Simulation summary

Calculations on TiAs (titanium arsenide) (space group #194) with r²SCAN+rVV10 yield a G of 81 GPa and an elastic modulus of 202 GPa.

Calculations on Ag₂AsS₂ (space group #7) with r²SCAN+rVV10 yield a G of 14 GPa and an elastic modulus of 39 GPa.

With r²SCAN, we obtain for AlNi₈Si₂ (space group #167) a G of 53 GPa and an elastic modulus of 147 GPa.

With r²SCAN, we obtain for Ga₃Pd₂Pr (space group #191) a G of 54 GPa and an elastic modulus of 141 GPa.

With r²SCAN, we obtain for Co7Ni3 (space group Amm2) a G of 104 GPa and an elastic modulus of 269 GPa.

With r²SCAN+rVV10, we obtain for AsCuGeTe (space group #24) a G of 34 GPa and an elastic modulus of 87 GPa.

Calculations on Nd2CoC (space group Immm) with r²SCAN yield a G of 28 GPa and an elastic modulus of 72 GPa.

Calculations on GaAsO₄ (gallium arsenate) (space group #13) with r²SCAN yield a G of 123 GPa and an elastic modulus of 313 GPa.

Calculations on B20 GeRu with r²SCAN+rVV10 yield a G of 93 GPa and an elastic modulus of 242 GPa.

Calculations on MgMo₃S₄ (space group #2) with r²SCAN yield a G of 50 GPa and an elastic modulus of 127 GPa.

Calculations on C14 Be₂W with r²SCAN yield a G of 185 GPa and an elastic modulus of 437 GPa.

With r²SCAN+rVV10, we obtain for BaHgSn₂ (space group #63) a G of 19 GPa and an elastic modulus of 47 GPa.